First-principles data

* OH-terminated amorphous SiO2 (4.1 OH nm⁻²), reaction C2F3O2* + H* → CF3COOH at a full inhibitor layer of CF3COOH (bound by CF3COOH + OH* → C2O2F3* + H2O; 3.4 per nm²), surface cell area 1.45 nm²: transition-state theory on ωB97M-V//r2SCAN+rVV10 (remark: r2SCAN+rVV10 missed its lab check on layers' densities and losses; one patch of a glass that a learned potential made; the adsorbed product is no minimum; the slab has a lower form) Arrhenius activation energy of desorption of the gaseous product (250 °C) 0.60 eV, log10 of the rate constant of desorption of the gaseous product in s⁻¹ (250 °C) 11.4
* a-Si3N4 (F: 4.3 nm⁻², NH: 4.3 nm⁻²), reaction F* + BuSH → SBu* + HF (BuSH = butanethiol), A = 1.16 nm², P = 10 Pa: transition-state theory on HSE06-D3(BJ)//r2SCAN+rVV10 (remark: not checked against measurements; its edge-sharing tetrahedra may be unusually reactive; one patch of a glass that a learned potential made; the slab has a lower form) Arrhenius activation energy of desorption of the gaseous product (250 °C) 0.31 eV, log10 of the rate constant of desorption of the gaseous product in s⁻¹ (250 °C) 12.0